Within r2SCAN meta-GGA, an In atom (neighbours O at 2.09, 2.09, 2.18, 2.19, 2.27 and 2.55 Å; nearest metal In at 3.28 Å) in amorphous InZnO_x (In/Zn = 2/1) (defect-free, quenched sample 7) (remark: not checked against measurements; a learned potential made the glass) is found to have a ΔE$_B$(In 1s, initial state) with respect to the pristine-film In average of -0.06 eV.
A Si–Au defect pair (Si$_\text{i}$–Au$_\text{Si}$) in diamond cubic silicon in Fd$\bar{3}$m (net spin 1 μB at charge 0 and 0 μB at charge -1, in a metastable form at charge 0) was studied in r2SCAN meta-GGA (remark: it has rearranged away from the named sites; one charge is never the lowest (negative U); this method missed its lab check), where its (0/-1) charge transition level above the VBM equals 0.39 eV and its (0/-1) charge transition level below the CBM equals 0.38 eV.